First-principles data

Calculations on Hf2MnCoIr2Al2 in P-4m2 with r²SCAN+SOC yield a mL(Hf) with spins along the c direction of -0.009 μ_B, a mL(Mn) with spins along the c direction of 0.010 μ_B, a mL(Co) with spins along the c direction of 0.049 μ_B, an orbital contribution to the Hf magnetic moment with spins oriented along the a axis of -0.016 μ_B and an orbital contribution to the Mn magnetic moment with spins oriented along the a axis of 0.012 μ_B.
Calculations on V2NiIr9 in P4/mmm with r²SCAN+SOC yield a mL(Ni) with spins along the c direction of 0.020 μ_B and an orbital contribution to the Ni magnetic moment with spins oriented along the a axis of 0.030 μ_B.